Computed values

| Compound | Symmetry | Functional | net spin moment [μB/atom] |
|---|---|---|---|
| trigonal IrNiSrO6 | No. 149 | r2SCAN+U | 0.00 |